Pt2NiGe3 in R3m | DFT (PBEsol) | calculated band-gap energy 0.00 eV
strontium lanthanum copper sulfide SrLaCuS3 in Cmcm, under uniaxial strain of -1.6% in the [010] direction | PET-OMAD-S (machine-learned potential) | energy difference ΔE with respect to the unstrained lattice 0.762 meV per atom | σ (uniaxial, tension positive) -0.670 GPa
barium bismuth tantalum oxide Ba2BiTaO6 in C2/m | MACE-MPA-0+D3(BJ) (machine-learned potential) | ΔHf -2.77 eV/atom
InGa2Se4 in Pm | rev-vdW-DF2 | atomic volume 23.7 A^3/atom